At the r²SCAN level, Sc2C (P-3m1, no. 164) shows a volume per atom of 18.1 Å³ per atom.
According to HSE06+D3, ZrS2I2 (P-1, no. 2) has a computed smallest direct gap of 2.219 eV.
At the optB88-vdW level, SrCaPd2In4Si2 (C2, no. 5) shows a DOS within ~0.2 eV of EF of 0.281 states/eV per atom.
At the r²SCAN level, Ag8Cu (P-3m1) shows a formation energy of 0.04 eV per atom.
According to r²SCAN, Pt2Ni3Al5 (C2/m, no. 12) (-1.5% (001) biaxial strain) has a DOS within ~0.2 eV of EF of 0.368 states/eV per atom, a ΔE vs. the undeformed cell of 6.421 meV per atom and an average in-plane normal stress (+ tensile, − compressive) of -5.405 GPa.
According to GGA-PBEsol, YOH (F-43m, no. 216) (using the LaOH cell parameters) has a harmonic mean of the directional hole effective masses of 1.706 m_e.
According to PET-OMat-S (machine-learned potential), HfFe5 (F-43m, no. 216) has a lowest Γ-point phonon frequency excluding acoustic modes (imaginary reported as negative) of 146.8 cm⁻¹.
According to PET-OMat-S (machine-learned potential), gamma-Nb4N3 (uniaxially strained by -1.5% along [110]) has a ΔE vs. the undeformed cell of 2.603 meV per atom and a uniaxial stress σ (positive in tension) of -4.553 GPa.
At the DFT-LDA level, CaRh3Si2 (P6/mmm, no. 191) shows a lowest Γ-point phonon frequency excluding acoustic modes (imaginary reported as negative) of 91.85 cm⁻¹.
At the r²SCAN level, an isolated sheet of Sb4SSeTe4 (uniaxial strain of +2% parallel to the shortest primitive vector) (remark: doubtful) shows a CBM depth below vacuum of 4.21 eV.
According to GGA-PBEsol, Na2CoNiO4 (C2/m) (+3.6% shear strain between [100] and [010]) has a mean nearest-neighbour (NN) spacing of 2.000 Å, a shortest Co–neighbor distance in the first coordination shell of 1.910 Å and a longest Co–neighbour distance in the first coordination sphere of 1.917 Å.
According to HSE, Li2KAsI6 (R-3, no. 148) has a computed smallest direct gap of 3.427 eV and a harmonic mean of the directional hole effective masses of 1.816 m_e.